First-principles data

formula  space group  case  theory  remark  result
cubic K₂ReI₆  Fm-3m  -  PBE  not the ground state  bulk modulus 9 GPa
Ta2O5  Pbam  +3.38% shear strain between [010] and [100]  PBEsol  -  energy relative to the unstrained cell 1.857 meV/atom; shear stress 1.006 GPa
rhombohedral BaTi₂HfO₆  R32  under an applied pressure of 6 GPa  PBE  -  density of states within about 0.2 eV of the Fermi level 0.362 states/eV per atom; spin polarisation near the Fermi level 49.73 %; largest spin moment on one atom 0.789 μB
cubic PtTi  Pm-3m  keeping the NiTi lattice  PET-OMat-S (machine-learned potential)  without LO-TO splitting  highest zone-center phonon frequency 250 cm⁻¹
hexagonal ReAsBr  P-6m2  keeping the RePBr lattice  rVV10  -  density of states within about 0.2 eV of the Fermi level 0.930 states/eV per atom; spin polarisation near the Fermi level 12.19 %; largest spin moment on one atom 0.415 μB
cubic pyrochlore Pb₂Ta₂O₇  -  under an applied pressure of 3 GPa  PBE  -  mean electron effective mass 1.02 electron masses
orthorhombic Ag₅CdAl₂  Pmm2  -  PET-OMAD-S (machine-learned potential)  without LO-TO splitting  highest zone-center phonon frequency 241 cm⁻¹
tetragonal HfZrN₂  P4/mmm  -0.5% strain applied along the [110] axis  BLYP  -  density of states within about 0.2 eV of the Fermi level 0.334 states/eV per atom; mean Fermi velocity 9.551 10⁵ m/s; energy relative to the unstrained cell 0.470 meV/atom; uniaxial stress, positive in tension -2.374 GPa